Computed values

When an I atom (bonded to Hf, and to 3 Co of the surface) of intact adsorbed HfI4 on bare Co(0001) (coverage 1.19 per nm²) is calculated with PBEsol ΔSCF on r2SCAN+rVV10 geometries (remark: not checked against measurements), the BE(I 3d5/2) + Φ(adsorbate-free surface) − BE(I 3d5/2, I bonded to Hf in HfI<sub>4</sub> gas) is -1.21 eV.
When an I atom (bonded to Hf, and to Ti of the surface; one of 3 alike) of intact adsorbed HfI4 on bare anatase TiO2(101) (coverage 0.86 per nm²) is calculated with r2SCAN ΔSCF on r2SCAN+rVV10 geometries (remark: not checked against measurements), the I 3d5/2 binding energy minus that of I bonded to Hf in gaseous HfI<sub>4</sub> is -1.90 eV, the I 3d5/2 binding-energy shift excluding final-state relaxation, relative to I bound to Hf in gaseous HfI<sub>4</sub> is -0.53 eV and the final-state component ΔE<sub>final</sub> of the I 3d5/2 shift from I bonded to Hf in HfI<sub>4</sub> gas is -1.37 eV.
We ran r2SCAN ΔSCF on r2SCAN+rVV10 geometries on an I atom (bonded to Hf of the surface; accepting 2 H bonds from O) of reacted SiI4 (split into I3Si (on Hf and O) and I (on Hf)) on hydroxyl-covered monoclinic HfO<sub>2</sub>(-111) with OH densities of 2.3 nm⁻² (terminal) and 2.3 nm⁻² (bridging) (coverage 0.76 per nm²) (remark: not checked against measurements; other products may be lower) and found that its I 3d5/2 binding energy minus that of I bonded to Si in gaseous SiI<sub>4</sub> is -2.91 eV, its I 3d5/2 binding-energy shift excluding final-state relaxation, relative to I bound to Si in gaseous SiI<sub>4</sub> is -1.96 eV and its final-state component ΔE<sub>final</sub> of the I 3d5/2 shift from I bonded to Si in SiI<sub>4</sub> gas is -0.95 eV.
When an I atom (bonded to 3 Rh of the surface) of reacted HI (split into I (on Rh) and H (on Rh)) on bare Rh(111) (coverage 1.01 per nm²) is calculated with RPBE ΔSCF on r2SCAN+rVV10 geometries (remark: not checked against measurements; other products may be lower), the BE(I 3d5/2) + Φ(adsorbate-free surface) − BE(I 3d5/2, I bonded to H in HI gas) is -2.81 eV.